{"compound": "BaNiO2", "space_group": "Cmcm", "system": "helium interstitial", "method": "r2SCAN+U", "binding energy of one added He atom [eV]": -0.62, "volume that one added He atom takes up [Å³]": 3.8, "change of the cell's net moment with one He atom added [μB]": 0.00}
{"compound": "CeAu2In", "space_group": "Fm-3m", "system": "neutral indium vacancy defect, In-rich", "method": "r2SCAN", "formation energy [eV]": 1.8}
{"compound": "Ni2Mo3O8", "space_group": "P63mc", "method": "r2SCAN+U", "shear modulus [GPa]": 63, "Young's modulus [GPa]": 170}
{"compound": "Ag8Al7SnTe16", "space_group": "I-4", "method": "HSEsol", "formation energy [eV per atom]": -0.4}